DFT results

HSE06+BSE run on strontium tungstate (space group I41/amd, #141) finished: ground-state direct-exciton binding energy = 2.093 eV, energy of the first bright exciton = 4.428 eV, refractive index n at 589 nm with electron-hole interaction = 1.828 [experiment: SrWO4 (I41/a): refractive index = 1.8719 (at 589 nm, along c)]
HSE06+BSE run on Li4SSe (space group P4/mmm), (101) surface, 6.7 Å film finished: ground-state direct-exciton binding energy = 1.136 eV, energy of the first bright exciton = 2.961 eV
HSE06+BSE run on LiSbO2 (space group P21/m, #11) finished: ground-state direct-exciton binding energy = 0.494 eV, energy of the first bright exciton = 3.981 eV, refractive index n at 589 nm with electron-hole interaction = 2.245
HSE06+BSE run on KAgC2 (space group P4/mmm), (110) surface, 6.0 Å film finished: ground-state direct-exciton binding energy = 1.960 eV, energy of the first bright exciton = 2.720 eV
HSE06+BSE run on AlPS4 (space group C2/m), sheet, 1 layer finished: ground-state direct-exciton binding energy = 1.114 eV, energy of the first bright exciton = 2.974 eV
HSE06+BSE run on lutetium oxybromide (space group R-3m, #166), nanosheet, layer count 1 (remark: doubtful) finished: ground-state direct-exciton binding energy = 0.965 eV, energy of the first bright exciton = 4.503 eV
HSE06+BSE run on Zn2HfO4 (space group Pbam), (010) surface, 4.8 Å film finished: ground-state direct-exciton binding energy = 1.471 eV, energy of the first bright exciton = 3.357 eV
HSE06+BSE run on β-aluminium titanate (space group Cmcm, #63) finished: ground-state direct-exciton binding energy = 1.096 eV, energy of the first bright exciton = 3.917 eV, refractive index n at 589 nm with electron-hole interaction = 2.054 [experiment: refractive index = 2.06 (at 589 nm, greatest principal value)]